Compound, Symmetry, Method, Energy relative to the composition-weighted average of Sn3Ge8Si3 and Pb3Ge8Si3 in their Cm forms [meV atom⁻¹]
SnPb2Ge8Si3, Cm, DFT-PBE, 7.368